Computed values

* Au2CuSn in Pmm2: GGA-PBEsol calculated density 13.90 g/cm3, nearest-neighbor distance averaged over all atoms 2.746 Å, cell length a 4.390 Å, lattice constant b 6.111 Å, lattice parameter c 5.131 Å, ⟨d⟩ from the Au site to its 12 NNs 2.912 Å
* rhombohedral La2FeAlO6 in R-3, No. 148: GGA-PBEsol calculated density 6.651 g/cm3, nearest-neighbor distance averaged over all atoms 2.013 Å, cell length a 5.472 Å, lattice parameter c 13.19 Å, ⟨d⟩ from the Fe site to its 6 NNs 2.003 Å